DFT results

HSE06 + Boltzmann transport with a constant mean free path predicts that K2Au3 (Immm, no. 71) (relaxed using the r2SCAN functional, a the shortest axis and c the longest) (remark: the same calculation in r2SCAN missed its lab check; so anisotropic that a polycrystal's value can lie far from the mean) has an apparent carrier concentration from the magnitude of the mean Hall coefficient at 295 K of 1.75 ×10²² cm⁻³ and a μH(295 K) per nm of mean free path of 1.32 cm² V⁻¹ s⁻¹.
PBEsol + Landauer transport predicts that Si replacing Ni at a (011) twin boundary in NiSi (MnP-type) (solute concentration per unit boundary area: 1.51 nm⁻²) (remark: the same calculation in r2SCAN missed its lab check on pure metals' clean boundaries; may not be converged) has an added area-specific resistance vs. the undoped boundary of 0.010 fΩ m², a RA of 1.79 fΩ m², an electron reflection coefficient R (mean) of 50.5 % and a conductance per area from the Landauer formula of 0.2825 ×10¹⁵ S/m².
optB88-vdW on rev-vdW-DF2 geometries gives an ordered monolayer of the thiol C11H24S (R-SH → RS* + ½ H2, R = undecyl) on bare W(110) (4.04 molecules per nm², 2 per cell) (remark: this kind of calculation missed its lab check; such changes were mostly too negative; noisy by about 0.05 eV) a work function shift relative to the uncoated surface of -1.99 eV.
DFT (r2SCAN) gives an In atom (bonded to 5 O; 2.54 Å from the defect) at an O vacancy (charge +2; the missing O was bonded to 3 In; nearest metals In at 2.1 Å, In at 2.5 Å, In at 3.3 Å, In at 3.4 Å and In at 3.5 Å) in amorphous-phase In2O3 (remark: not checked against measurements; a learned potential made the glass; includes a lasting rearrangement of the glass; without the cell's charged background, about 0.2 eV higher per unit of positive charge; with the core hole its sign may differ) an initial-state indium 1s core-electron binding energy minus its mean value in the film without defects of 0.84 eV and an initial-state ΔBE(In 1s) vs. the same atom without the defect of 0.67 eV.
r2SCAN+rVV10//rev-vdW-DF2 predicts that the CH3NH adsorbate on Ru(0001) (remark: the same calculation in rev-vdW-DF2 missed its lab check) has an E_f [CH4(g)/NH3(g)/H2(g) reference] of 0.10 eV.
ωB97X-D3(BJ) predicts that gaseous GaF(OH)⁺ (singlet, cation of: fluoro(hydroxo)gallium) has an internuclear separation R(Ga–F) of 1.669 Å, an internuclear separation R(Ga–O) of 1.694 Å and a fluorine–gallium–oxygen angle of 173 degrees.
DFT (LDA) predicts that polar orthorhombic (Pca21) Hf0.5Zr0.5O2 with Gd on 6.25% of the cation sites and compensating vacancies on 1.56% of the O sites ((001) layer strained biaxially by +1%, random alloy modelled by a single Hf15Zr15Gd2O63 SQS, no domain walls, long axis as 1 and polarization direction as 3, fluorite taken as the nonpolar reference) (remark: not checked against measurements) has a piezoelectric strain coefficient d33,f of a clamped thin film, normal to the film plane of -5.18 pm/V.
DFT-PBEsol gives carbon (Fd-3m, no. 227) ([100] tensile test at a constant confining pressure of 8 GPa, other stresses relaxed, stress and strain measured from the hydrostatically compressed state) a true tensile stress σ at ε = 1% of 10.6 GPa, a true tensile stress σ at ε = 2.5% of 26.3 GPa, a true tensile stress σ at ε = 5% of 51.7 GPa, a true tensile stress σ at ε = 7.5% of 75.8 GPa, a true tensile stress σ at ε = 10% of 98.4 GPa and a true tensile stress σ at ε = 12.5% of 119.6 GPa.
r2SCAN on r2SCAN+rVV10 geometries predicts that the reaction Si-O + NH3 → Si-NH2 + H-O of one molecule with one Si-O bond in borophosphosilicate glass with a 3:2:14 molar ratio of boron to phosphorus to silicon (model composition Si28B6P4O75) (a single typical 1.64 Å bond between the attacked Si (bound to 4 O) and the leaving O (bound to 2 Si, bond angle 128°)) (remark: barely checked against measurements; the glass is a bond-switching model; other bonds change too; probably about 0.2 eV too low, to judge by coupled cluster on molecules; includes the molecule's move from another atom, where it may react more easily) has an activation energy Ea from the lowest-energy pre-reaction state at the bond of 2.69 eV.
DFT (r2SCAN) gives zirconium monophosphide (Fm-3m, no. 225) (remark: not checked against measurements) an areal ballistic conductance for transport normal to the (001) plane of 0.698 ×10¹⁵ S/m², an areal ballistic conductance for transport normal to the (110) plane of 0.794 ×10¹⁵ S/m², an areal ballistic conductance for transport normal to the (111) plane of 0.837 ×10¹⁵ S/m² and a mean ballistic G/A, averaged over all planes of 0.789 ×10¹⁵ S/m².
DFT (LDA) gives the polar Pca2₁ phase of ZrO2 with 6.25 cat.% Si (fully relaxed (zero stress), one Zr30Si2O64 SQS realization, single ferroelectric domain, Voigt axes 1 ∥ long lattice vector and 3 ∥ P counted from fluorite) (remark: not checked against measurements) a stiffness coefficient C44 of 74 GPa, a stiffness coefficient C55 of 43 GPa and a stiffness coefficient C66 of 94 GPa.
ωB97X-D3(BJ) predicts that gaseous CF2=CH⁻ (singlet, anion of: 2,2-difluorovinyl radical) has a C-C internuclear distance of 1.304 Å, a length of the C–H bond of 1.099 Å, a shortest bond distance r(C–F) of 1.378 Å and a longest bonded C–F distance of 1.407 Å.
DFT (r2SCAN) gives an O vacancy holding one H (charge +1) in amorphous In-Ga-Zn oxide (In:Ga:Zn = 5:1:3) (remark: not checked against measurements; a learned potential made the glass; without the cell's charged background, about 0.2 eV higher per unit of positive charge; with the core hole its sign may differ; some sites aren't minima in HSE06; some sites include a lasting rearrangement of the glass) an initial-state O 1s core-level shift (CLS) in binding energy versus the same atoms in the pristine host, averaged first over O within a 4 Å radius of the defect and then over 12 defect sites of 0.07 eV, an initial-state O 1s core-electron binding energy shift (ΔCEBE) from the same atoms in the defect-free host, averaged over O within 4 Å of the defect, minimum of 12 sites sampled of -0.11 eV and a highest of 12 per-site averages of the initial-state O 1s XPS binding energy shift for oxygen within 4 Å of the defect, with respect to the same atoms in its absence of 0.18 eV.
LC-ωPBE-D3(BJ)/SMD//B3LYP-D4 with no outer waters predicts that the aqueous conversion of [Cu(C6H4NO2)(H2O)4]⁺ (octahedral, doublet, ligand bound by 1 carboxyl O and 1 ring N) to [Cu(C6H4NO2)(H2O)2]⁺ (square planar, doublet, ligand bound by 1 carboxyl O and 1 ring N) (balanced by liquid water; ligand, in any protonation state: picolinate) (remark: not checked against measurements) has a standard Gibbs free energy change at 25 °C of 2.8 kJ mol⁻¹.
PBEsol on rescaled r2SCAN geometries gives a free-standing [111] nanowire (d = 0.93 nm) of scandium trialuminide (Pm-3m, no. 221) (28-atom Al21Sc7 repeat unit) (remark: this method missed its lab check on elements' work functions; run without spin, though it may be magnetic) a work function Φ of 3.79 eV.
hybrid DFT (HSE06) predicts that germanium-doped wurtzite Al0.67Sc0.33N (12.5% of the cation sites) with 4.17% compensating cation vacancies (fully relaxed, single Al24Sc16Ge6N48 SQS, single domain) (remark: not checked against measurements) has a piezoelectric constant e33 of 2.27 C m⁻², a piezoelectric constant e31 of -0.43 C m⁻², a piezoelectric constant e15 of -0.24 C m⁻² and an effective piezoelectric stress coefficient e31,f of a clamped film of -1.62 C m⁻².
r2SCAN-D4//ωB97X-D3(BJ) predicts that gaseous BaI2 (name: barium diiodide) (remark: not checked against measurements) has a vertical IE of 8.13 eV, an adiabatic ionisation energy to the rearranged cation of 7.70 eV and an electron affinity E(optimized neutral) − E(optimized anion) of 1.18 eV.
LAK on r2SCAN geometries gives an O atom (bonded to 1 Ga and 2 Zn; 2.64 Å from the defect) at an O vacancy holding one H (charge -1; as H on metal; the missing O was bonded to 2 In and 2 Zn; nearest metals In at 1.7 Å, Zn at 1.9 Å, Zn at 2.0 Å, Zn at 2.6 Å and Zn at 3.3 Å) in amorphous In-Ga-Zn-O (In:Ga:Zn = 1:1:2) (remark: such values missed their lab check; a learned potential made the glass; it may ionize in a larger cell; metals trap two of the electrons, and in HSE06 such forms are almost never as stable as charge +1; includes a lasting rearrangement of the glass) a ¹⁷O quadrupole coupling C_Q (eQV_zz/h) of -4.24 MHz.
r2SCAN molecular dynamics predicts that the nitrogen recoil atom in trisilicon tetranitride (β-Si3N4 structure, on a threefold axis, bonded to 3 Si, 182-atom cell at 0 K, kicked along [-0.81 1 -0.19 -0.42], 18° from pointing at a bonded neighbour, on a line that passes 0.6 Å from the Si atom 1.6 Å ahead) has a peak displacement of the struck atom (32.6 eV recoil) of 3.54 Å and a peak displacement of the struck atom (35.7 eV recoil) of 3.58 Å.
RPBE predicts that a single Mo adatom at a square-microfacet (A-type) step on the Co(0001) surface (remark: functionals disagree on its spin) has a nearest-neighbor Co distance at the step foot of 2.33 Å, a Bader net atomic charge at the bottom of the step of 0.39 e and an absolute value of the Hirshfeld magnetic moment at the step's foot of 1.19 μB.
r2SCAN+rVV10 predicts that P(OMe)3 adsorbed on hydroxylated α-Al2O3(0001), with 15.3 bridging OH per nm² (coverage 0.73 per nm², intact) has a net atoms-in-molecules (Bader) charge on the adsorbate of 0.01 e and a vacuum level shift ΔE_vac due to adsorption of 0.18 eV.
HSE06 (partly with r2SCAN force constants) + T-matrix and Boltzmann transport predicts that Sc on Hf's site in monoclinic HfO2 (P21/c) (charge -1, no free-carrier scattering, 1e20 defects/cm³) (remark: the same calculation in r2SCAN missed its lab check on dopants that give free carriers; the defect's scattering is probably a little low; the host's anharmonic force constants fit less well than usual) has an average phonon-defect scattering rate at 1.5 THz due to force-constant changes only of 0.31 ns⁻¹, an average phonon-defect scattering rate at 2 THz due to force-constant changes only of 1.2 ns⁻¹, an average phonon-defect scattering rate at 3 THz due to force-constant changes only of 11 ns⁻¹, an average phonon-defect scattering rate at 4 THz due to force-constant changes only of 20 ns⁻¹, an average phonon-defect scattering rate at 6 THz due to force-constant changes only of 30 ns⁻¹ and an average phonon-defect scattering rate at 8 THz due to force-constant changes only of 20 ns⁻¹.
r2SCAN-D4//ωB97X-D3(BJ) gives gaseous SF2Br (name: bromodifluorosulfur) (remark: not checked against measurements) a vertical IE of 10.25 eV, a vertical electron affinity of 2.24 eV, an electron affinity E(optimized neutral) − E(optimized anion) of 3.32 eV and an anion vertical electron detachment energy (VEDE) of 3.57 eV.
RPBE//r2SCAN+rVV10 gives the ligand transfer F* + HCl → Cl* + HF, which hands Cl to a top In atom (originally bonded to 6 F) on InF3(01-12) (1.17 nm² cell) (remark: not checked against measurements) an adsorption energy before reaction (negative if bound) of 0.12 eV, a reaction energy at infinite separation of both reactants and products of -0.21 eV, a reaction energy from the separated reactants to the adsorbed products, before desorption of -0.59 eV and an E_des(product) of 0.38 eV.
scalar-relativistic r2SCAN gives the fluorine–cobalt neutral-atom pair in isolation (for the lowest-energy unrestricted determinant found) an expectation value of S² at a separation of 0.125 Å of 0.00, an expectation value of S² at a separation of 0.15 Å of 2.01, an expectation value of S² at a separation of 0.2 Å of 2.01, an expectation value of S² at a separation of 0.25 Å of 0.00, an expectation value of S² at a separation of 0.3 Å of 0.00 and an expectation value of S² at a separation of 0.35 Å of 2.04.
HSE06 on r2SCAN geometries predicts that an H atom (neighbours Zn at 1.83 Å (which has 4 O); nearest O at 2.16 and 2.39 Å) with the most spin in its sphere at interstitial H (charge 0; as H on metal; nearest metals Zn at 1.8 Å, Ga at 2.2 Å, Zn at 2.4 Å, Zn at 2.6 Å and Ga at 2.7 Å) in amorphous phase of InGaZnO4 (3 K/ps quench) (remark: a learned potential made the glass; this form is never the stable one in HSE06) has a ¹H Fermi contact hyperfine coupling of 1031 MHz, a smallest-magnitude principal value of the ¹H hyperfine tensor of 1027 MHz, a principal hyperfine parameter Aii of ¹H (second largest in magnitude) of 1031 MHz and an A_max(¹H) (hyperfine principal value of largest magnitude) of 1035 MHz.
rev-vdW-DF2 on r2SCAN+rVV10 geometries predicts that one Sc atom on unsupported monolayer h-BN with one missing N atom (remark: the same calculation in r2SCAN+rVV10 missed its lab check) has an energy at the penetration transition state, referenced to the free atom of 0.45 eV and an energy of the penetration transition state referenced to the adatom on the pristine sheet of 0.99 eV.
harmonic transition-state theory on RPBE//rev-vdW-DF2 predicts that the step Ta(CH3)3Cl2* + Si* → Ta(CH3)3Cl* + SiCl* on TaSi2(10-12) with Si termination (remark: a lower path, on which other bonds change too, may exist) has a log10(kf/s⁻¹) at 200 °C, per site at unit coverages of -1.6, a log10(kf/s⁻¹) at 300 °C, per site at unit coverages of 1.0, a log10(kf/s⁻¹) at 400 °C, per site at unit coverages of 2.8 and a log10 of the reverse rate coefficient in s⁻¹ per surface site at 300 °C, for unit coverages of the reacting species of -7.2.
HSE06 on r2SCAN+rVV10 geometries predicts that P42/nmc tetragonal Hf0.5Zr0.5O2 containing 6.25% titanium on the metal sites (on a (111) polar-phase template at +1% epitaxial strain, in its own energetically favored orientation, one Hf15Zr15Ti2O64 quasirandom configuration) (remark: not checked against measurements) has a calculated Eg (counting any defect levels) of 5.1 eV.
ωB97M-V/C-PCM//B3LYP-D4 gives the aqueous cleavage of the Al-O bond of [C2H8AlO8]⁺ (SMILES O=C1[O][Al+:1](<-[OH2])(<-[OH2])(<-[OH2])(<-[OH2:2])[O]C1=O, between its mapped atoms) by water (3 further explicit waters, in pure water, water exchange) (remark: this method missed its lab check) a reactant-complex free energy at 25 °C, referenced to the free reactants of -24.5 kJ mol⁻¹, a Gibbs free energy of activation for Al–O bond cleavage at 25 °C relative to the separated reactants of 12.4 kJ mol⁻¹ and a Gibbs free energy change from the separated reactants to the product complex at 25 °C of -30.4 kJ mol⁻¹.
ωB97M-V//ωB97X-D3(BJ) gives the gas-phase dissociative ionization e⁻ + SiH2F(NsBu2) → SiH2F⁺ + NsBu2 + 2 e⁻ (remark: not checked against measurements) a minimum energy thermochemically required for the reaction at 0 K of 12.17 eV.
transition-state theory on PBE0-D3(BJ) gives the gas-phase reaction InH2(NiPr2) → InH + HNiPr2 (remark: not checked against measurements) a log10(k∞/s⁻¹) at 200 °C of -7.2, a log10(k∞/s⁻¹) at 300 °C of -3.6 and a log10(k∞/s⁻¹) at 400 °C of -1.1.